Computed values

Crystal	System	Method	Average Ni–N bond length between deposited atoms and the substrate [Å]	Average Si–N bond length between deposited atoms and the substrate [Å]
MnP-type NiSi(010) with one adsorbed N atom per cell	114 Å² surface cell	DFT-r2SCAN	2.12	1.74